{"compound": "bare Rh(111)", "system": "surface Rh atom (bonded to 9 Rh, and to C and Ga of the adsorbate; 0.2 Å above the adsorbate-free surface's top heavy atom) beside reacted GaEt3 (split into C2H5Ga (on Rh) and 2 × C2H5 (on Rh)), coverage 1.01 per nm²", "method": "r2SCAN+rVV10", "remark": "other products may be lower", "smallest bonded Rh–Rh distance [Å]": 2.63, "largest bonded Rh–Rh distance [Å]": 2.83, "d(Rh–C_ads) [Å]": 2.11, "d(Rh–Ga_ads) [Å]": 2.60}